DFT results

rev-vdW-DF2 predicts that atomic F adsorbed on Si-terminated MnP-type RhSi(011) (axes b < a < c) precovered with 15.2 Si per nm² (surface cell area 1.58 nm²) has a shortest F-Si distance (adsorbate F, surface Si) of 1.63 Å.